Q: What does CCSD(T)//ωB97X-D3(BJ) give for gaseous ReO3(OH) (name: hydroxotrioxorhenium) (remark: not checked against measurements)?
A: The IE_v is 12.09 eV, the adiabatic ionization potential is 11.69 eV, the VEA is 0.64 eV, the adiabatic electron affinity is 1.55 eV and the E(neutral) − E(anion) at the anion's equilibrium geometry is 2.23 eV.

Task: estimate the PBE0-D3(BJ)//ωB97X-D3(BJ) result for gaseous V(NH2)3 (name: triamidovanadium) (remark: not checked against measurements).
Answer: IE_v 7.51 eV, adiabatic ionization potential 6.90 eV, adiabatic electron affinity 0.44 eV and E(neutral) − E(anion) at the anion's equilibrium geometry 1.00 eV

Task: estimate the B2GP-PLYP-D3(BJ)//ωB97X-D3(BJ) result for gaseous HfCpMe3 (name: (cyclopentadienyl)trimethylhafnium) (remark: not checked against measurements).
Answer: IE_v 8.86 eV and adiabatic ionization potential 8.30 eV

Q: What does CCSD(T)//ωB97X-D3(BJ) give for gaseous PH2(NHtBu) (name: (tert-butylamino)phosphine) (remark: not checked against measurements)?
A: The IE_v is 9.03 eV and the adiabatic ionization potential is 7.95 eV.

Q: What does PBE0-D3(BJ)//ωB97X-D3(BJ) give for gaseous FeI2(CO)3 (name: tricarbonyldiiodoiron) (remark: not checked against measurements; a ground state's spin is unsure)?
A: The IE_v is 8.21 eV and the adiabatic electron affinity is 3.32 eV.

Task: estimate the B2GP-PLYP-D3(BJ)//ωB97X-D3(BJ) result for gaseous Ru(cod)(CO)2 (name: dicarbonyl(1,5-cyclooctadiene)ruthenium) (remark: not checked against measurements).
Answer: IE_v 7.79 eV, adiabatic ionization potential 6.77 eV, VEA 0.79 eV, adiabatic electron affinity 1.12 eV and E(neutral) − E(anion) at the anion's equilibrium geometry 1.55 eV

Q: What does ωB97M-V//ωB97X-D3(BJ) give for gaseous Sn(OAc)2 (name: bis(acetato)tin) (remark: not checked against measurements)?
A: The IE_v is 9.24 eV, the adiabatic ionization potential is 8.73 eV, the AEA with rearrangement upon electron attachment is 0.67 eV and the vertical detachment energy (VDE) of the structurally rearranged anion is 1.76 eV.

Task: estimate the CCSD(T)//ωB97X-D3(BJ) result for gaseous AlCl(NMe3) (name: chloro(trimethylamine)aluminium) (remark: not checked against measurements).
Answer: IE_v 7.40 eV and adiabatic ionization potential 6.89 eV

Task: estimate the ωB97M-V//ωB97X-D3(BJ) result for gaseous Ir(EtCp) (name: (ethylcyclopentadienyl)iridium) (remark: not checked against measurements).
Answer: IE_v 6.35 eV, adiabatic ionization potential 6.19 eV, VEA 0.93 eV, adiabatic electron affinity 1.07 eV and E(neutral) − E(anion) at the anion's equilibrium geometry 1.11 eV

Q: What does CCSD(T)//ωB97X-D3(BJ) give for gaseous SnMeBr3 (name: tribromo(methyl)tin) (remark: not checked against measurements)?
A: The IE_v is 10.58 eV, the adiabatic ionization potential is 9.93 eV, the VEA is 0.61 eV, the adiabatic electron affinity is 1.90 eV and the E(neutral) − E(anion) at the anion's equilibrium geometry is 3.02 eV.

Q: What does r2SCAN-D4//ωB97X-D3(BJ) give for gaseous Pd(PF3)2 (name: bis(trifluorophosphine)palladium) (remark: not checked against measurements)?
A: The IE_v is 9.23 eV, the adiabatic ionization potential is 8.51 eV, the VEA is 0.60 eV, the adiabatic electron affinity is 0.97 eV and the E(neutral) − E(anion) at the anion's equilibrium geometry is 1.23 eV.

Task: estimate the PBE0-D3(BJ)//ωB97X-D3(BJ) result for gaseous B(SiMe3)Cl2 (name: dichloro(trimethylsilyl)borane) (remark: not checked against measurements).
Answer: IE_v 9.44 eV, adiabatic ionization potential 8.60 eV, VEA 0.29 eV, adiabatic electron affinity 0.68 eV and E(neutral) − E(anion) at the anion's equilibrium geometry 1.22 eV

Q: What does ωB97M-V//ωB97X-D3(BJ) give for gaseous ZnEt(NEtMe) (name: ethyl(ethylmethylamido)zinc) (remark: not checked against measurements)?
A: The IE_v is 7.41 eV and the adiabatic ionization potential is 7.19 eV.

Q: What does r2SCAN-D4//ωB97X-D3(BJ) give for gaseous TiCl4(SMe2) (name: tetrachloro(dimethyl sulfide)titanium) (remark: not checked against measurements)?
A: The IE_v is 9.32 eV, the adiabatic ionisation energy (cation relaxes to weakly associated fragments) is 8.49 eV, the VEA is 1.77 eV, the adiabatic electron affinity is 2.27 eV and the E(neutral) − E(anion) at the anion's equilibrium geometry is 2.52 eV.

Q: What does ωB97M-V//ωB97X-D3(BJ) give for gaseous GeMe3(NSi2H6) (name: (disilylamino)trimethylgermane) (remark: not checked against measurements)?
A: The IE_v is 8.99 eV and the adiabatic ionization potential is 8.45 eV.

Task: estimate the ωB97M-V//ωB97X-D3(BJ) result for gaseous IrF(CO)2 (name: dicarbonylfluoroiridium) (remark: not checked against measurements).
Answer: IE_v 9.70 eV, adiabatic ionization potential 9.41 eV, VEA 1.27 eV, adiabatic electron affinity 1.77 eV and E(neutral) − E(anion) at the anion's equilibrium geometry 2.32 eV

Task: estimate the r2SCAN-D4//ωB97X-D3(BJ) result for gaseous Ir(allyl) (name: (allyl)iridium) (remark: not checked against measurements).
Answer: IE_v 7.02 eV, adiabatic ionization potential 7.00 eV, VEA 0.79 eV, adiabatic electron affinity 0.85 eV and E(neutral) − E(anion) at the anion's equilibrium geometry 0.84 eV

Task: estimate the r2SCAN-D4//ωB97X-D3(BJ) result for gaseous Si(nBu)Cl2 (name: butyldichlorosilicon) (remark: not checked against measurements).
Answer: IE_v 8.09 eV, adiabatic ionization potential 6.80 eV, VEA 1.08 eV and E(neutral) − E(anion) at the anion's equilibrium geometry 2.71 eV

Q: What does r2SCAN-D4//ωB97X-D3(BJ) give for gaseous SeH(OiPr) (name: hydrido(isopropoxo)selenium) (remark: not checked against measurements)?
A: The IE_v is 8.88 eV, the adiabatic electron affinity is 0.88 eV and the E(neutral) − E(anion) at the anion's equilibrium geometry is 2.24 eV.

Task: estimate the PBE0-D3(BJ)//ωB97X-D3(BJ) result for gaseous GeMe2Br (name: bromodimethylgermanium) (remark: not checked against measurements).
Answer: IE_v 7.88 eV, adiabatic ionization potential 6.86 eV, VEA 1.19 eV, adiabatic electron affinity 2.00 eV and E(neutral) − E(anion) at the anion's equilibrium geometry 2.58 eV

Q: What does ωB97M-V//ωB97X-D3(BJ) give for gaseous SbHMe (name: hydrido(methyl)antimony) (remark: not checked against measurements)?
A: The IE_v is 8.03 eV, the adiabatic ionization potential is 7.99 eV, the VEA is 1.00 eV, the adiabatic electron affinity is 1.06 eV and the E(neutral) − E(anion) at the anion's equilibrium geometry is 1.06 eV.

Q: What does r2SCAN-D4//ωB97X-D3(BJ) give for gaseous Fe(CO)3(OH2) (name: aquatricarbonyliron) (remark: not checked against measurements)?
A: The IE_v is 7.68 eV and the VEA is 0.60 eV.

Task: estimate the B2GP-PLYP-D3(BJ)//ωB97X-D3(BJ) result for gaseous NbCl5(OH2) (name: aquapentachloroniobium) (remark: not checked against measurements).
Answer: IE_v 10.62 eV, adiabatic ionization potential 9.70 eV, VEA 2.50 eV, adiabatic electron affinity 2.91 eV and E(neutral) − E(anion) at the anion's equilibrium geometry 3.20 eV

Q: What does B2GP-PLYP-D3(BJ)//ωB97X-D3(BJ) give for gaseous HfOCl2 (name: dichlorooxohafnium) (remark: not checked against measurements)?
A: The IE_v is 11.31 eV, the adiabatic ionization potential is 10.46 eV, the VEA is 2.04 eV, the adiabatic electron affinity is 2.13 eV and the E(neutral) − E(anion) at the anion's equilibrium geometry is 2.24 eV.